[DFT (PBE)] alpha-N₄Si₃, -2.4% biaxial strain in (101̄0), no Poisson relaxation (remark: doubtful): energy difference ΔE with respect to the unstrained lattice = 21.85 meV/atom
[PET-MAD-S 1.6 (machine-learned potential)] PtTe₂, two-dimensional crystal, +2.25% uniaxial strain along the shortest lattice vector: energy difference ΔE with respect to the unstrained lattice = 3.563 meV/atom, uniaxial stress (tension positive) = 1.099 N/m